## isolated neutral Be–Ne atom pair, lowest electronic state found, unrestricted calculation
scalar-relativistic MP2 results
remark: unlike r2SCAN's
number of spin-up minus spin-down electrons with the atoms 0.2 Å apart: 0.00

## the transition state of the gas-phase oxidative addition Pt(PF3)3 + H2 → PtH2(PF3)3, singlet path, step 2 of 2
ωB97X-D3(BJ) results
modulus of the imaginary frequency ω‡: 719 cm^-1
Hirshfeld charge of the first reactant fragment: 0.06 e

## the reaction SiF3CH3* → CH3* + SiF3* on Si-terminated MnP-type RhSi(011) (axes b < a < c)
harmonic transition-state theory on rev-vdW-DF2 results
remark: this method missed its lab check on barriers
log10(k_1/s⁻¹), forward step, T = 200 °C: -4.7
log10(k_1/s⁻¹), forward step, T = 300 °C: -1.8
log10(k_1/s⁻¹), forward step, T = 400 °C: 0.1
300 °C reverse rate constant per site at unit coverages, log10(k/s⁻¹): -8.4
log10 of the reaction probability per incident gas molecule at 300 °C: -14.8

## gaseous SiF2(OtBu), name: (tert-butoxo)difluorosilicon
ωB97M-V//ωB97X-D3(BJ) results
Si 3s character of the vertically ionized orbital: 34 %
Si 3p character of the vertically ionized orbital: 28 %
O 2p character of the vertically ionized orbital: 14 %
F 2p character of the vertically ionized orbital: 13 %
vacated-MO fraction outside the free atoms' occupied AO shells (vertical ionization): 7 %
r_rms of the orbital vacated on vertical ionisation: 1.6 Å